Computed values

* AgZn2BO4 (I-42m): Boltzmann equation in r²SCAN wave-like tunneling fraction of the lattice thermal conductivity at 300 K from the Boltzmann transport equation with r2SCAN 3.16 %, r2SCAN Boltzmann-transport lattice thermal conductivity anisotropy (highest/lowest direction) at 300 K 1.37, lattice contribution to the thermal conductivity along the least conducting axis at 300 K, calculated by solving the BTE with the r²SCAN functional 5.29 W m-1 K-1, r2SCAN BTE mode-averaged phonon linewidth normalized by frequency at 300 K 2.00 %, mean κ_lat at T = 300 K obtained by solving the phonon Boltzmann equation with r2SCAN force constants 6.59 W m-1 K-1
* delafossite CuInO2 (R-3m): Boltzmann equation in r²SCAN wave-like tunneling fraction of the lattice thermal conductivity at 300 K from the Boltzmann transport equation with r2SCAN 0.37 %, r2SCAN Boltzmann-transport lattice thermal conductivity anisotropy (highest/lowest direction) at 300 K 1.41, lattice contribution to the thermal conductivity along the least conducting axis at 300 K, calculated by solving the BTE with the r²SCAN functional 26.56 W m-1 K-1, r2SCAN BTE mode-averaged phonon linewidth normalized by frequency at 300 K 1.11 %, mean κ_lat at T = 300 K obtained by solving the phonon Boltzmann equation with r2SCAN force constants 30.20 W m-1 K-1